Q: What does DD-RSH-CAM give for a La_B center in Al7 B1 N8 (space group Cm) (an ordered alloy) (remark: this charge state isn't settled)?
A: The nearest-neighbor La-N distance (charge state +2) is 2.26 Å, the La dopant offset from the lattice site at q = +2 is 0.17 Å, the nearest-neighbor La-N distance (charge state +1) is 2.29 Å, the La dopant offset from the lattice site at q = +1 is 0.09 Å, the nearest-neighbor La-N distance (charge state 0) is 2.31 Å and the La dopant offset from the lattice site at q = 0 is 0.11 Å.

Q: What does DFT (r2SCAN) give for a La_Y center in Al3 N4 Y1 (space group Cm) (an ordered alloy)?
A: The nearest-neighbor La-N distance (charge state +1) is 2.19 Å, the La dopant offset from the lattice site at q = +1 is 0.22 Å, the nearest-neighbor La-N distance (charge state 0) is 2.22 Å and the La dopant offset from the lattice site at q = 0 is 0.05 Å.

Task: estimate the hybrid DFT (HSE06) result for a La_Al center in w-aluminum nitride.
Answer: nearest-neighbor La-N distance (charge state +1) 2.22 Å and La dopant offset from the lattice site at q = +1 0.15 Å